Calculated properties

[r²SCAN] WMnPt6 [P4/mmm]: states at the Fermi level per eV per atom of its element (W 5d) = 1.38, states at the Fermi level per eV per atom of its element (Mn 3d) = 0.036, states at the Fermi level per eV per atom of its element (Pt 5d) = 0.41